DFT results

Calculations on an unsupported (101) nanosheet comprising 6 cationic layers of t-ZrO₂ (P42/nmc) (indexed on a 3.6 × 3.6 × 5.2 Å cell, with 2 H2O taken up on each face, doped with 1 Ti for Zr per 45 Å² cell, dopants in the outermost cation layer) with r²SCAN+rVV10 (remark: this method missed its lab check) yield a segregation energy from the film's middle (negative if favorable) of -0.458 eV per Ti.